Simulation summary

According to r2SCAN+rVV10, CsZnInSe3(010) surface [No. 63] has an IP of 2.90 eV.
According to r2SCAN, BeCN2(100) surface [No. 119] has an IP of 6.33 eV.
According to r2SCAN, Y3CuO6(1-10) surface [No. 2] has an IP of 6.10 eV.
According to r2SCAN, Gd8CoAl7O24(201) surface [No. 2] has an IP of 6.09 eV.
According to r2SCAN, Li2Ti4O9(10-14) surface [No. 165] has an IP of 7.50 eV.
At the r2SCAN+rVV10 level, Mn2Ga2S5(0001) surface [No. 164] shows an IP of 4.76 eV.
At the r2SCAN level, the (102) surface of CoSi3P3 [P21] (no spin) shows an IP of 5.33 eV.
According to r2SCAN+rVV10, the (100) surface of K2HgGeTe4 [I-42m] has an IP of 5.43 eV.